Calculated properties

Cd6Zn(SH)S6Cl [Pm] by r2SCAN+rVV10 -> cell volume per atom 24 A^3/atom
SnMoO₄ [Pnma] by DFT (r2SCAN) -> shear modulus 15 GPa, tensile modulus 35 GPa
La2AlRuO6 [P21/c] by DFT (r2SCAN) (remark: the magnetic order is undecided) -> magnetization M 0.1 μB/atom
Sr₃GeO₅ [Pa3̄] by DFT-PBEsol -> magnetization M 0.0 μB/atom